Calculated properties

At the DFT (LDA) level, SrTiO$_3$ crystallized in a perovskite lattice (epitaxial (001) film, -3% in-plane biaxial strain, I4cm symmetry, axes a$_{pc}$ ≤ b$_{pc}$) (remark: the same calculation in r2SCAN+rVV10 missed its lab check; the cell is polar, so this may be a frozen ferroelectric's response; r2SCAN+rVV10 missed a lab check of how strain shifts anatase's soft mode; omits the quantum motion that keeps real SrTiO3 non-polar) shows an ω$_{soft}$ (E ∥ a) of 186 cm-1, a wavenumber of the soft transverse optical phonon polarised along b of 186 cm-1, a soft-mode frequency along the c axis of 175 cm-1, a soft-mode fraction of the ionic dielectric constant along a of 0.24, a proportion of the ionic dielectric response along b arising from the soft phonon of 0.24 and a relative weight of the soft mode in the phonon part of the permittivity (E ∥ c) of 0.45.

According to DFT (PBEsol), TiO$_2$ with a rutile-type crystal structure ((100) film strained 25% of the way to the lattice of RhO2, space group Pnn2, the ideal rutile cell's axes) (remark: the same calculation in r2SCAN+rVV10 missed its lab check; functionals disagree on whether it's polar; the cell is polar, so this may be a frozen ferroelectric's response; r2SCAN+rVV10 missed a lab check of how strain shifts anatase's soft mode; undoped rutile TiO2 comes out much too soft) has an ω$_{soft}$ (E ∥ a) of 99 cm-1, a wavenumber of the soft transverse optical phonon polarised along b of 103 cm-1, a soft-mode frequency along the c axis of 93 cm-1, a soft-mode fraction of the ionic dielectric constant along a of 0.99, a proportion of the ionic dielectric response along b arising from the soft phonon of 0.99 and a relative weight of the soft mode in the phonon part of the permittivity (E ∥ c) of 1.

According to DFT (PBEsol), the 4-formula-unit perovskite SrTiO$_3$ cell containing 1 Al and 1 Nb in place of Ti atoms (stress-free P4/m structure, most stable ordering found, pseudocubic frame with a ≤ b ≤ c) (remark: the same calculation in r2SCAN+rVV10 missed its lab check; omits the quantum motion that keeps real SrTiO3 non-polar) has an ω$_{soft}$ (E ∥ a) of 88 cm-1, a wavenumber of the soft transverse optical phonon polarised along b of 88 cm-1, a soft-mode frequency along the c axis of 77 cm-1, a soft-mode fraction of the ionic dielectric constant along a of 0.69, a proportion of the ionic dielectric response along b arising from the soft phonon of 0.69 and a relative weight of the soft mode in the phonon part of the permittivity (E ∥ c) of 0.92.

According to r2SCAN+rVV10, a rutile cell of 16 TiO$_2$ formula units with 2 Ti replaced with Lu and 1 O atom removed (most stable configuration found, cell and ions fully relaxed, P1 symmetry, ideal rutile axes (a ≤ b)) (remark: this method missed its lab check; the rutile cell can't hold a distortion that may lower it; the cell is polar, so this may be a frozen ferroelectric's response; undoped rutile TiO2 comes out much too soft) has an ω$_{soft}$ (E ∥ a) of 141 cm-1, a wavenumber of the soft transverse optical phonon polarised along b of 141 cm-1, a soft-mode frequency along the c axis of 51 cm-1, a soft-mode fraction of the ionic dielectric constant along a of 0.13, a proportion of the ionic dielectric response along b arising from the soft phonon of 0.10 and a relative weight of the soft mode in the phonon part of the permittivity (E ∥ c) of 0.57.

According to DFT (PBEsol), perovskite BaTiO3 with 7 Sn for Ti in 8 formula units (one quasi-random cell, stress-free, space group Pm-3m, pseudocubic axes a ≤ b ≤ c) (remark: the same calculation in r2SCAN+rVV10 missed its lab check; its symmetry isn't settled) has an ω$_{soft}$ (E ∥ a) of 122 cm-1, a wavenumber of the soft transverse optical phonon polarised along b of 122 cm-1, a soft-mode frequency along the c axis of 122 cm-1, a soft-mode fraction of the ionic dielectric constant along a of 0.23, a proportion of the ionic dielectric response along b arising from the soft phonon of 0.23 and a relative weight of the soft mode in the phonon part of the permittivity (E ∥ c) of 0.23.

At the r2SCAN+rVV10 level, perovskite LaScO3 ((001) film at -3% biaxial strain, space group P21/m, pseudocubic axes a ≤ b) (remark: this method missed its lab check; r2SCAN+rVV10 missed a lab check of how strain shifts anatase's soft mode) shows an ω$_{soft}$ (E ∥ a) of 184 cm-1, a wavenumber of the soft transverse optical phonon polarised along b of 151 cm-1, a soft-mode frequency along the c axis of 101 cm-1, a soft-mode fraction of the ionic dielectric constant along a of 0.47, a proportion of the ionic dielectric response along b arising from the soft phonon of 0.45 and a relative weight of the soft mode in the phonon part of the permittivity (E ∥ c) of 0.10.

At the r2SCAN+rVV10 level, rutile-type TiO$_2$ with 1 substitutional Al on the Ti sublattice and 1 interstitial H per 8-formula-unit cell (energetically preferred among sampled configurations, (110) thin film coherent with MoO$_2$, P1 structure, axes a ≤ b of the rutile parent cell) (remark: this method missed its lab check; r2SCAN+rVV10 missed a lab check of how strain shifts anatase's soft mode; undoped rutile TiO2 comes out much too soft) shows an ω$_{soft}$ (E ∥ a) of 173 cm-1, a wavenumber of the soft transverse optical phonon polarised along b of 102 cm-1, a soft-mode frequency along the c axis of 133 cm-1, a soft-mode fraction of the ionic dielectric constant along a of 0.19, a proportion of the ionic dielectric response along b arising from the soft phonon of 0.13 and a relative weight of the soft mode in the phonon part of the permittivity (E ∥ c) of 0.14.

At the r2SCAN+rVV10 level, Ruddlesden-Popper Sr3Ti2O7 ((001) film at +2% biaxial strain, space group Fmm2, the ideal Ruddlesden-Popper cell's axes a ≤ b) (remark: this method missed its lab check; functionals give different space groups; the cell is polar, so this may be a frozen ferroelectric's response; r2SCAN+rVV10 missed a lab check of how strain shifts anatase's soft mode) shows an ω$_{soft}$ (E ∥ a) of 85 cm-1, a wavenumber of the soft transverse optical phonon polarised along b of 85 cm-1, a soft-mode frequency along the c axis of 198 cm-1, a soft-mode fraction of the ionic dielectric constant along a of 0.42, a proportion of the ionic dielectric response along b arising from the soft phonon of 0.42 and a relative weight of the soft mode in the phonon part of the permittivity (E ∥ c) of 0.27.

According to r2SCAN+rVV10, SrTiO$_3$ crystallized in a perovskite lattice (I4cm film in (001) orientation, in-plane lattice locked to LaNiO$_3$, pseudocubic axes labeled so that a ≤ b) (remark: this method missed its lab check; the cell is polar, so this may be a frozen ferroelectric's response; r2SCAN+rVV10 missed a lab check of how strain shifts anatase's soft mode; omits the quantum motion that keeps real SrTiO3 non-polar) has an ω$_{soft}$ (E ∥ a) of 155 cm-1, a wavenumber of the soft transverse optical phonon polarised along b of 155 cm-1, a soft-mode frequency along the c axis of 144 cm-1, a soft-mode fraction of the ionic dielectric constant along a of 0.17, a proportion of the ionic dielectric response along b arising from the soft phonon of 0.17 and a relative weight of the soft mode in the phonon part of the permittivity (E ∥ c) of 0.30.

At the DFT (LDA) level, the Ruddlesden-Popper phase Sr$_3$Ti$_2$O$_7$ with 2 Zr substituted for Ti in a cell of 2 formula units (lowest arrangement found, stress-free, space group P21, the ideal Ruddlesden-Popper cell's axes a ≤ b) (remark: the same calculation in r2SCAN+rVV10 missed its lab check; functionals disagree on whether it's polar; the cell is polar, so this may be a frozen ferroelectric's response) shows an ω$_{soft}$ (E ∥ a) of 64 cm-1, a wavenumber of the soft transverse optical phonon polarised along b of 64 cm-1, a soft-mode frequency along the c axis of 188 cm-1, a soft-mode fraction of the ionic dielectric constant along a of 0.15, a proportion of the ionic dielectric response along b arising from the soft phonon of 0.15 and a relative weight of the soft mode in the phonon part of the permittivity (E ∥ c) of 0.15.

At the DFT (LDA) level, a rutile cell of 8 TiO$_2$ formula units with 1 Ti replaced with Mg and 1 O atom removed (coherent epitaxial (101) film on IrO$_2$, most stable of the arrangements tested, P1 structure, in the ideal rutile frame) (remark: the same calculation in r2SCAN+rVV10 missed its lab check; for one orientation of the dopants; the cell is polar, so this may be a frozen ferroelectric's response; r2SCAN+rVV10 missed a lab check of how strain shifts anatase's soft mode; undoped rutile TiO2 comes out much too soft) shows an ω$_{soft}$ (E ∥ a) of 92 cm-1, a wavenumber of the soft transverse optical phonon polarised along b of 124 cm-1, a soft-mode frequency along the c axis of 131 cm-1, a soft-mode fraction of the ionic dielectric constant along a of 0.14, a proportion of the ionic dielectric response along b arising from the soft phonon of 0.14 and a relative weight of the soft mode in the phonon part of the permittivity (E ∥ c) of 0.50.

According to DFT (PBEsol), anatase TiO$_2$:Pb,Ta (1 Pb and 2 Ta at Ti sites, 8-formula-unit cell) (lowest in energy of the arrangements tried, cell shape and volume relaxed, space group P2, parent anatase cell axes with a ≤ b) (remark: the same calculation in r2SCAN+rVV10 missed its lab check; functionals disagree on how polar it is) has an ω$_{soft}$ (E ∥ a) of 106 cm-1, a wavenumber of the soft transverse optical phonon polarised along b of 106 cm-1, a soft-mode frequency along the c axis of 246 cm-1, a soft-mode fraction of the ionic dielectric constant along a of 0.13, a proportion of the ionic dielectric response along b arising from the soft phonon of 0.13 and a relative weight of the soft mode in the phonon part of the permittivity (E ∥ c) of 0.29.

According to DFT (LDA), anatase TiO2 with 1 Sn for Ti in 8 formula units (stress-free, space group P-42m, the ideal anatase cell's axes a ≤ b) (remark: the same calculation in r2SCAN+rVV10 missed its lab check) has an ω$_{soft}$ (E ∥ a) of 132 cm-1, a wavenumber of the soft transverse optical phonon polarised along b of 132 cm-1, a soft-mode frequency along the c axis of 310 cm-1, a soft-mode fraction of the ionic dielectric constant along a of 0.14, a proportion of the ionic dielectric response along b arising from the soft phonon of 0.14 and a relative weight of the soft mode in the phonon part of the permittivity (E ∥ c) of 0.35.

According to DFT (PBEsol), a coherent rutile TiO$_2$/SnO$_2$ multilayer with periodic (110) stacking (sublayers of 2 and 1 cation planes, stress-free P2/m structure, axes as in undistorted rutile, ordered a ≤ b) (remark: the same calculation in r2SCAN+rVV10 missed its lab check; the rutile cell can't hold a distortion that may lower it; undoped rutile TiO2 comes out much too soft) has an ω$_{soft}$ (E ∥ a) of 198 cm-1, a wavenumber of the soft transverse optical phonon polarised along b of 198 cm-1, a soft-mode frequency along the c axis of 42 cm-1, a soft-mode fraction of the ionic dielectric constant along a of 0.43, a proportion of the ionic dielectric response along b arising from the soft phonon of 0.49 and a relative weight of the soft mode in the phonon part of the permittivity (E ∥ c) of 0.80.

At the DFT (PBEsol) level, SrZrO$_3$ crystallized in a perovskite lattice ((001) film, biaxial ε$_∥$ = +3%, SG Pnma, pc axes a ≤ b) (remark: the same calculation in r2SCAN+rVV10 missed its lab check; r2SCAN+rVV10 missed a lab check of how strain shifts anatase's soft mode) shows an ω$_{soft}$ (E ∥ a) of 88 cm-1, a wavenumber of the soft transverse optical phonon polarised along b of 88 cm-1, a soft-mode frequency along the c axis of 112 cm-1, a soft-mode fraction of the ionic dielectric constant along a of 0.43, a proportion of the ionic dielectric response along b arising from the soft phonon of 0.43 and a relative weight of the soft mode in the phonon part of the permittivity (E ∥ c) of 0.40.

At the r2SCAN+rVV10 level, the anatase phase of TiO$_2$ ((101)-oriented film under +1% biaxial strain, space group C2/m, axes of the ideal anatase cell) (remark: this method missed its lab check; r2SCAN+rVV10 missed a lab check of how strain shifts anatase's soft mode) shows an ω$_{soft}$ (E ∥ a) of 253 cm-1, a wavenumber of the soft transverse optical phonon polarised along b of 214 cm-1, a soft-mode frequency along the c axis of 334 cm-1, a soft-mode fraction of the ionic dielectric constant along a of 0.80, a proportion of the ionic dielectric response along b arising from the soft phonon of 0.88 and a relative weight of the soft mode in the phonon part of the permittivity (E ∥ c) of 0.99.

According to DFT (PBEsol), CaZrO$_3$ crystallized in a perovskite lattice (epitaxial (001) film, -2% in-plane biaxial strain, P21/m symmetry, axes a$_{pc}$ ≤ b$_{pc}$) (remark: the same calculation in r2SCAN+rVV10 missed its lab check; r2SCAN+rVV10 missed a lab check of how strain shifts anatase's soft mode) has an ω$_{soft}$ (E ∥ a) of 206 cm-1, a wavenumber of the soft transverse optical phonon polarised along b of 82 cm-1, a soft-mode frequency along the c axis of 114 cm-1, a soft-mode fraction of the ionic dielectric constant along a of 0.22, a proportion of the ionic dielectric response along b arising from the soft phonon of 0.42 and a relative weight of the soft mode in the phonon part of the permittivity (E ∥ c) of 0.27.

At the DFT (PBEsol) level, Dy-substituted anatase TiO$_2$ with 2 Dy on the Ti sublattice and 1 vacancy on the O sublattice per 8 f.u. (lowest in energy of the arrangements tried, cell shape and volume relaxed, space group P1, parent anatase cell axes with a ≤ b) (remark: the same calculation in r2SCAN+rVV10 missed its lab check; the anatase cell is probably only metastable; the anatase cell is partly reconstructed) shows an ω$_{soft}$ (E ∥ a) of 493 cm-1, a wavenumber of the soft transverse optical phonon polarised along b of 119 cm-1, a soft-mode frequency along the c axis of 230 cm-1, a soft-mode fraction of the ionic dielectric constant along a of 0.17, a proportion of the ionic dielectric response along b arising from the soft phonon of 0.17 and a relative weight of the soft mode in the phonon part of the permittivity (E ∥ c) of 0.12.

At the DFT (LDA) level, anatase TiO$_2$:Sr,H (1 Sr replacing Ti, 2 interstitial H, 16-formula-unit cell) (lowest in energy of the arrangements tried, cell shape and volume relaxed, space group C2, parent anatase cell axes with a ≤ b) (remark: the same calculation in r2SCAN+rVV10 missed its lab check) shows an ω$_{soft}$ (E ∥ a) of 260 cm-1, a wavenumber of the soft transverse optical phonon polarised along b of 260 cm-1, a soft-mode frequency along the c axis of 331 cm-1, a soft-mode fraction of the ionic dielectric constant along a of 0.22, a proportion of the ionic dielectric response along b arising from the soft phonon of 0.22 and a relative weight of the soft mode in the phonon part of the permittivity (E ∥ c) of 0.10.

According to DFT (LDA), perovskite (SrTiO$_3$)_8 containing 7 substitutional Ca at Sr positions (one stress-free SQS supercell, Pm symmetry, a$_{pc}$ ≤ b$_{pc}$ ≤ c$_{pc}$) (remark: the same calculation in r2SCAN+rVV10 missed its lab check; functionals disagree on how polar it is; the cell is polar, so this may be a frozen ferroelectric's response; omits the quantum motion that keeps real SrTiO3 non-polar) has an ω$_{soft}$ (E ∥ a) of 87 cm-1, a wavenumber of the soft transverse optical phonon polarised along b of 87 cm-1, a soft-mode frequency along the c axis of 109 cm-1, a soft-mode fraction of the ionic dielectric constant along a of 0.15, a proportion of the ionic dielectric response along b arising from the soft phonon of 0.46 and a relative weight of the soft mode in the phonon part of the permittivity (E ∥ c) of 0.13.

According to DFT (PBEsol), a SrTiO$_3$/BaTiO$_3$ superlattice (perovskite structure, (111) orientation) (3 and 1 cation planes in turn, stress-free, space group Cm, pseudocubic axes a ≤ b ≤ c) (remark: the same calculation in r2SCAN+rVV10 missed its lab check; the cell is polar, so this may be a frozen ferroelectric's response; its symmetry isn't settled; omits the quantum motion that keeps real SrTiO3 non-polar) has an ω$_{soft}$ (E ∥ a) of 6 cm-1, a wavenumber of the soft transverse optical phonon polarised along b of 6 cm-1, a soft-mode frequency along the c axis of 96 cm-1, a soft-mode fraction of the ionic dielectric constant along a of 0.33, a proportion of the ionic dielectric response along b arising from the soft phonon of 0.27 and a relative weight of the soft mode in the phonon part of the permittivity (E ∥ c) of 0.44.

At the DFT (LDA) level, TiO$_2$ with a rutile-type crystal structure ((100) film clamped to the lattice of SnO2, space group Pnn2, the ideal rutile cell's axes) (remark: the same calculation in r2SCAN+rVV10 missed its lab check; the cell is polar, so this may be a frozen ferroelectric's response; r2SCAN+rVV10 missed a lab check of how strain shifts anatase's soft mode; undoped rutile TiO2 comes out much too soft) shows an ω$_{soft}$ (E ∥ a) of 158 cm-1, a wavenumber of the soft transverse optical phonon polarised along b of 175 cm-1, a soft-mode frequency along the c axis of 284 cm-1, a soft-mode fraction of the ionic dielectric constant along a of 0.49, a proportion of the ionic dielectric response along b arising from the soft phonon of 0.66 and a relative weight of the soft mode in the phonon part of the permittivity (E ∥ c) of 0.82.

According to DFT (PBEsol), a rutile cell of 8 TiO$_2$ formula units with 2 Ti replaced with Al and 1 O atom removed (lowest-energy config. found, (001) film, ε$_{biaxial}$ = +2%, SG Cm, ideal rutile axes a ≤ b) (remark: the same calculation in r2SCAN+rVV10 missed its lab check; the cell is polar, so this may be a frozen ferroelectric's response; r2SCAN+rVV10 missed a lab check of how strain shifts anatase's soft mode; undoped rutile TiO2 comes out much too soft) has an ω$_{soft}$ (E ∥ a) of 233 cm-1, a wavenumber of the soft transverse optical phonon polarised along b of 233 cm-1, a soft-mode frequency along the c axis of 127 cm-1, a soft-mode fraction of the ionic dielectric constant along a of 0.10, a proportion of the ionic dielectric response along b arising from the soft phonon of 0.10 and a relative weight of the soft mode in the phonon part of the permittivity (E ∥ c) of 0.63.

At the r2SCAN+rVV10 level, a SrTiO$_3$/BaZrO$_3$ superlattice (perovskite structure, (110) orientation) (1 and 1 cation planes in turn, stress-free, space group Fmm2, pseudocubic axes a ≤ b) (remark: this method missed its lab check; the cell is polar, so this may be a frozen ferroelectric's response; omits the quantum motion that keeps real SrTiO3 non-polar) shows an ω$_{soft}$ (E ∥ a) of 147 cm-1, a wavenumber of the soft transverse optical phonon polarised along b of 147 cm-1, a soft-mode frequency along the c axis of 69 cm-1, a soft-mode fraction of the ionic dielectric constant along a of 0.12, a proportion of the ionic dielectric response along b arising from the soft phonon of 0.12 and a relative weight of the soft mode in the phonon part of the permittivity (E ∥ c) of 0.13.